Q: What does r2SCAN molecular dynamics give for a recoiling Si atom in Si3N4 (β-Si3N4 structure, bonded to 4 N, 182-atom cell at 0 K, kicked about 3° off the line of one of its bonds, away from that neighbour, 68° from pointing at a bonded neighbour, 87° from the c axis, on a line that passes 1.4 Å from the N atom 4.8 Å ahead)?
A: The peak kinetic energy of any non-PKA atom (18.8 eV recoil) is 4.5 eV and the peak kinetic energy of any non-PKA atom (22.6 eV recoil) is 6.6 eV.